compound; system; theory; remark; Fermi energy EF above the valence-band maximum (VBM) [eV]; absorption-edge blueshift [eV]
Zn2SnO4 (P4122) with F on 6.25% of the O sites (3.1×10²¹ cm⁻³); periodic array of neutral dopants, site beside 3 Zn and 1 Sn, at the undoped r2SCAN lattice, site symmetry 1, no spin-orbit coupling; TASK on r²SCAN geometries; "the same calculation in HSE06 missed its lab check; another form is close in energy, and other methods may prefer it; the Fermi level is uncertain"; 4.350; 1.456